Simulation summary

Q: What does RPBE//rev-vdW-DF2 give for AlH(CH₃)₂* → Al(CH₃)₂* + H* over Al-terminated Al₃Ta(110) in the presence of 3.6 N(CH₃)₂ per nm² (slab cell with a surface area of 1.4 nm²) (remark: the reactant is unbound in this method, so this means little)?
A: The reaction barrier measured from the adsorbed reactant is 0.46 eV.

Q: What does RPBE//rev-vdW-DF2 give for the reaction Zr(CH3O)(MeCp)* → Zr(MeCp)* + CH3O* on Si-terminated ZrSi2(021) (axes c < a < b)?
A: The reaction barrier measured from the adsorbed reactant is 0.45 eV.